Q: What does LDA give for the (11-20) surface of TaNbN2 [P-6m2] (4.4 Å film)?
A: The density of states within about 0.2 eV of the Fermi level is 0.834 states/eV per atom.

Q: What does PBE give for a neutral W vacancy in HfWN2 [P-6m2] (36-atom cell, from the pure elements)?
A: The defect formation energy is 2.02 eV.

Task: estimate the PBEsol result for the (100) face of Ba3LaAs2 [Immm, orthorhombic] (4.7 Å thick).
Answer: computed band gap 0.00 eV

Q: What does PET-OMat-S (machine-learned potential) give for a sheet of Hf3VSe8 [C2/m] (1 layer) (remark: doubtful: it includes the strain energy of another functional's geometry)?
A: The energy of formation is -1.14 eV per atom.

Task: estimate the LDA result for the (0001) surface of Ni2In3 [P-3m1] (5.3 Å film).
Answer: density of states within about 0.2 eV of the Fermi level 0.628 states/eV per atom

Task: estimate the PBE result for Au substituting for Ag (next to 12 Ag) in LiAg7 [Fm-3m] (1 in 28) (remark: doubtful: it includes the strain energy of another functional's geometry).
Answer: substitution energy -0.21 eV

Q: What does r2SCAN give for VSe2 [P-3m1, trigonal]?
A: The density of states within about 0.2 eV of the Fermi level is 0.434 states/eV per atom, the mean Fermi velocity is 2.567 10⁵ m/s, the spin polarisation near the Fermi level is 50.77 % and the largest spin moment on one atom is 1.200 μB.

Q: What does PBE give for a neutral O monovacancy (3-fold site) in HfTiZr2O8 [I-42m, tetragonal] (supercell size: 24 atoms, reference: pure elements) (remark: doubtful: it relaxed to a cell whose proportions differ from the given one's by over 8%)?
A: The defect formation energy is 5.65 eV.

Q: What does HSE06@PBE give for a two-dimensional (2D) nanosheet of SnHgSe2 [Cm, monoclinic] (4-layer)?
A: The computed smallest direct gap is 1.433 eV.

Q: What does r2SCAN+D3(BJ) give for the (11-20) face of high-pressure rhombohedral KO3Cl (11.4 Å thick)?
A: The electron affinity is 1.00 eV.

Task: estimate the r2SCAN result for the (110) surface of zinc-blende GaAs [F-43m] (22.0 Å film).
Answer: electron affinity 4.00 eV
In experiments on it, the electron affinity is 4.07 eV (single crystal, (110) face, photoelectric threshold minus gap).

Task: estimate the PBEsol result for the (110) face of CoNiCdGe [P4mm, tetragonal] (6.0 Å thick).
Answer: mean distance to the nearest neighbour 2.444 Å, distance between the film's outermost nuclei 4.388 Å and shortest distance between two atoms 2.271 Å